First-principles data

Formula & Case & Theory & Remark & ⁹¹Zr nuclear quadrupole coupling constant (NQCC) [MHz] \\
\hline
monoclinic ZrO$_{2}$ & Cu dopant on a Zr site (Cu$_{\mathrm{Zr}}$), charge +1, spin 1, about C1 symmetry, nucleus: Zr with 7 O at 2.07 to 2.19 Å, 4.46 Å from the atom with the most spin & r²SCAN on HSE06 geometries & not checked against measurements; a lower, rearranged state exists & -43.2 \\